(010)-oriented monoclinic Sc2NO surface [C2/c, no. 15], film 12.5 angstroms in thickness
functional: r²SCAN+rVV10
surface energy per unit area: 2.76 J/m^2

(010)-oriented orthorhombic germanium disulfide surface [Fdd2, no. 43], film 15.0 angstroms in thickness
functional: r²SCAN
surface energy per unit area: 0.30 J/m^2

Z phase (TaCrN), (100)-oriented surface, film 6.0 angstroms in thickness
functional: r²SCAN
remark: doubtful: it includes the strain energy of another functional's geometry
surface energy per unit area: 3.52 J/m^2

Mg3Zn3Ga2 [Cmcm], (010) surface, 10.2 Å film
functional: r²SCAN
surface energy per unit area: 0.76 J/m^2

(001)-oriented tetragonal Ca-Ru-Sn compound CaRu4Sn6 surface [I-42m, no. 121], film 4.9 angstroms in thickness
functional: rMS-RPBEl
remark: doubtful: it includes the strain energy of another functional's geometry
surface energy per unit area: 1.37 J/m^2

(010)-oriented orthorhombic Co-Pd-Ni compound CoPd3Ni3 surface [Imm2, no. 44], film 8.9 angstroms in thickness
functional: r²SCAN
remark: doubtful: it includes the strain energy of another functional's geometry
surface energy per unit area: 2.02 J/m^2

monoclinic Ru2O5 (ruthenium oxide) [C2/m, no. 12], (001)-oriented surface, film 9.7 angstroms in thickness
functional: LDA
remark: doubtful: it includes the strain energy of another functional's geometry
surface energy per unit area: 1.02 J/m^2

(10-10)-oriented hexagonal GdPdAl surface, film 12.4 angstroms in thickness
functional: HSE
remark: doubtful: it includes the strain energy of another functional's geometry
surface energy per unit area: 1.34 J/m^2

(001)-oriented monoclinic V-Pt compound VPt3 surface [P21/m, no. 11], film 8.9 angstroms in thickness
functional: MEAM (force field)
surface energy per unit area: 2.24 J/m^2

(0001)-oriented rhombohedral Ta-Co-Au compound Ta2Co3Au2 surface [R-3m, no. 166], film 19.9 angstroms in thickness
functional: GGA-PBEsol
remark: doubtful: the cells may be in different spin or electronic states, so their differences needn't come from the stated change
surface energy per unit area: 1.47 J/m^2

NbNi3 [P63/mmc], (0001) surface, 4.3 Å film
functional: r²SCAN+rVV10
surface energy per unit area: 2.52 J/m^2

(110)-oriented tetragonal Zr-Zn-Al compound Zr4Zn3Al surface [P4/mmm, no. 123], film 8.6 angstroms in thickness
functional: optPBE-vdW
remark: doubtful: it includes the strain energy of another functional's geometry
surface energy per unit area: 1.64 J/m^2

(110)-oriented orthorhombic Zr-In compound Zr5In3 surface [Fmmm, no. 69], film 10.2 angstroms in thickness
functional: GGA-PBEsol
surface energy per unit area: 1.50 J/m^2

(100)-oriented tetragonal Mn-Co compound Mn8Co surface [I4/mmm, no. 139], film 11.0 angstroms in thickness
functional: MEAM (force field)
surface energy per unit area: 1.58 J/m^2

BaSrPtGe [R3m], (11-20) surface, 6.6 Å film
functional: r²SCAN+SOC
remark: doubtful: it includes the strain energy of another functional's geometry
surface energy per unit area: 0.62 J/m^2

(11-20)-oriented rhombohedral CsCO3 surface [R-3c, no. 167], film 11.9 angstroms in thickness
functional: BEEF-vdW
remark: doubtful: it includes the strain energy of another functional's geometry
surface energy per unit area: 0.21 J/m^2

(100)-oriented orthorhombic Nb-Rh compound NbRh surface [Pmma, no. 51], film 13.6 angstroms in thickness
functional: GGA-PBEsol
surface energy per unit area: 2.46 J/m^2

(110)-oriented orthorhombic potassium peroxide surface [Cmce, no. 64], film 7.2 angstroms in thickness
functional: r²SCAN+D3(BJ)-ATM
surface energy per unit area: 0.50 J/m^2

Hf2Au2In [P42/mnm], (101) surface, 10.2 Å film
functional: HSE
remark: doubtful: it includes the strain energy of another functional's geometry
surface energy per unit area: 1.57 J/m^2

(101)-oriented tetragonal Co-Cu-Sn compound CoCuSn4 surface [P4/mmm, no. 123], film 3.6 angstroms in thickness
functional: GGA-PBEsol
surface energy per unit area: 0.74 J/m^2

(100)-oriented orthorhombic ordered Mg0.75Zn0.25Ga surface [Immm, no. 71], film 4.5 angstroms in thickness
functional: r²SCAN+SOC
remark: doubtful: it includes the strain energy of another functional's geometry
surface energy per unit area: 0.65 J/m^2

(110)-oriented orthorhombic CdHg2Se2Te surface [Cmc21, no. 36], film 6.6 angstroms in thickness
functional: sX-LDA
remark: doubtful: it includes the strain energy of another functional's geometry
surface energy per unit area: 0.30 J/m^2

hexagonal TiNb2C (titanium niobium carbide) [P63/mmc, no. 194], (10-10)-oriented surface, film 5.3 angstroms in thickness
functional: HISS
remark: doubtful: it includes the strain energy of another functional's geometry
surface energy per unit area: 2.74 J/m^2

(110)-oriented monoclinic La2AuP2O surface [C2/m, no. 12], film 11.9 angstroms in thickness
functional: MACE-MPA-0 (machine-learned potential)
surface energy per unit area: 1.09 J/m^2